First-principles data

Co₁₅Sn(CO₃)₁₆ in R-3 | r²SCAN+U | net magnetization 0.0 μB per atom
ThRu₂B₂ in Fddd | PBEsol | net magnetization 0.0 μB per atom
hexagonal Mn₅Si₃ | r2SCAN | net magnetization 1.8 μB per atom
Co₄B₃ in C2/c | r2SCAN | net magnetization 0.0 μB per atom
PtIn₈(PF₆)₇F₆ in P1 | r2SCAN (remark: the magnetic order is undecided) | net magnetization 0.0 μB per atom
RaLaAuS₃ in Cmcm | r²SCAN+rVV10 | net magnetization 0.0 μB per atom
MgZn₁₅Si₈O₄₀ in P1 | r2SCAN | net magnetization 0.0 μB per atom
Ca₃LaPd₄ in P4/mmm | r2SCAN | net magnetization 0.0 μB per atom
Pt₁₅Sc₁₆VO₅₆ in R-3m | r2SCAN (remark: the magnetic order is undecided) | net magnetization 0.0 μB per atom
Ni₅Pt₂ in C2/m | r2SCAN | net magnetization 0.7 μB per atom
thiospinel CuRh₂S₄ | r²SCAN+rVV10 | net magnetization 0.0 μB per atom
In₂SeS₂ in I4₁/amd | r2SCAN | net magnetization 0.0 μB per atom
BaV8O16 in P-1 | HSE06 | net magnetization 0.4 μB per atom
Ga₄GeAs₂S in I-42m | r²SCAN+rVV10 | net magnetization 0.0 μB per atom
LaIrIn₂ in Cmcm | r2SCAN | net magnetization 0.0 μB per atom
Fe2Al3Si3 in P21/c | r2SCAN | net magnetization 0.0 μB per atom